At the BEEF-vdW level, a free-standing 2D crystal of arsenic trioxide (#5) (2 layers) shows a CBM depth below vacuum of 2.2 eV.
At the LDA level, the HgSeSn (11-20) surface (#156) (6.2 Å film) shows a CBM depth below vacuum of 3.7 eV.
At the LDA level, the dicopper tin trisulfide (010) surface (#44) (5.7 Å film) shows a CBM depth below vacuum of 4.9 eV.
According to vdW-DF2, the ordered PbS₀.₂Se₀.₄Te₀.₄ (100) surface (#71) (8.8 Å film) has a CBM depth below vacuum of 4.2 eV.
According to MS0, the phosphorus pentabromide (001) surface (#57) (8.4 Å film) has a CBM depth below vacuum of 4.0 eV.
According to HSE03, the (11-20) surface of Mg2HgZn2Se5 (R3m) (8.3 Å film) has a CBM depth below vacuum of 3.9 eV.
According to GGA-PBEsol, the CuLaSrTe₃ (010) surface (#11) (4.4 Å film) has a CBM depth below vacuum of 3.1 eV.
According to HSE, a (110)-oriented slab of ordered Cd₀.₅Zn₀.₅S (about 10 Å thick ({21-30} on the underlying hexagonal axes), with Se for the outermost S) has a CBM depth below vacuum of 3.8 eV.
According to HSE12s, the SeSr₆Te₅ (010) surface (#12) (13.9 Å film) has a CBM depth below vacuum of 2.5 eV.
At the EV93 level, the lithium orthoantimonate (110) surface (#13) (7.6 Å film) shows a CBM depth below vacuum of 2.3 eV.
At the GGA-PBEsol level, the Ag₂AuS₄V (100) surface (#121) (5.5 Å film) shows a CBM depth below vacuum of 5.0 eV.
According to r2SCAN+SOC, the BaBiFS₂ (100) surface (#129) (8.4 Å film) has a CBM depth below vacuum of 4.1 eV.
At the HSE level, the ordered Mg₀.₅Hg₀.₂₅Zn₀.₂₅S (100) surface (#121) (8.5 Å film) shows a CBM depth below vacuum of 3.7 eV.
According to r2SCAN+D3(BJ), a free-standing 2D crystal of AgBiP₂Se₆ (#148) (1 layer) (remark: doubtful) has a CBM depth below vacuum of 4.0 eV.
According to LDA, the (100) surface of MgCd2O3 (Cmc21) (10.5 Å film) has a CBM depth below vacuum of 5.1 eV.
At the r²SCAN level, the (001) surface of Li9BiSb2 (Immm) (6.9 Å film) shows a CBM depth below vacuum of 3.3 eV.
According to TPSS, a free-standing 2D crystal of ordered Sb₂S₁.₅Te₁.₅ (#10) (2 layers) (remark: doubtful: the cells may differ in a second way, such as a distortion that only some of them made, so their differences needn't come from the stated change) has a CBM depth below vacuum of 4.8 eV.
According to HSE, the Cd₃Se₂Te (010) surface (#44) (6.6 Å film) has a CBM depth below vacuum of 3.7 eV.
At the r²SCAN level, the (010) surface of MgCdSSe (Pm) (18.7 Å film) shows a CBM depth below vacuum of 3.9 eV.
At the optB86b-vdW level, the scandium(III) sulfide (010) surface (#15) (21.7 Å film) shows a CBM depth below vacuum of 4.6 eV.
At the rVV10 level, a free-standing 2D crystal of AgBSe₂ (#2) (2 layers) shows a CBM depth below vacuum of 4.4 eV.
According to GGA-PBEsol, arsenic on the selenium site (site 4 of 4) in a sheet of Ge₆Se₈Sn (1 in 16) has a CBM depth below vacuum of 4.9 eV.
At the r²SCAN level, the LiSe₂TlZn (010) surface (#12) (6.2 Å film) shows a CBM depth below vacuum of 3.1 eV.
According to HSE, the AsBSi₂ (110) surface (#122) (3.6 Å film) has a CBM depth below vacuum of 4.4 eV.
At the LDA level, a (110)-oriented slab of indium phosphide (about 10 Å thick, with As for the outermost P) shows a CBM depth below vacuum of 4.1 eV.
At the HSE level, the monoclinic wolframite-type copper tungstate (010) surface (#13) (11.0 Å film) (remark: not the ground state) shows a CBM depth below vacuum of 6.3 eV.
At the GGA-PBEsol level, the ordered In₀.₄Al₀.₆N (100) surface (#5) (3.6 Å film) shows a CBM depth below vacuum of 4.3 eV.
According to HSE, the InPRb (010) surface (#12) (6.2 Å film) has a CBM depth below vacuum of 2.3 eV.
At the WC level, the Au₃BaBi₃ (0001) surface (#176) (7.2 Å film) shows a CBM depth below vacuum of 3.5 eV.
According to HISS, the (010) surface of Ba3NF3 (P21/m) (8.0 Å film) has a CBM depth below vacuum of 0.9 eV.
According to HISS, the FrO₂Y (11-20) surface (#194) (8.9 Å film) has a CBM depth below vacuum of 0.8 eV.
According to LDA, a free-standing 2D crystal of magnesium metagermanate (#11) (2 layers) has a CBM depth below vacuum of 4.7 eV.